First-principles data

Calculations on the point defect $\mathrm{V_{Cr}}$ (q = 0) in CrHf$_{4}$N$_{5}$ in #166 (simulation box of 40 atoms) with r²SCAN (remark: doubtful) yield a total magnetic moment per cell of 7.043 μ_B.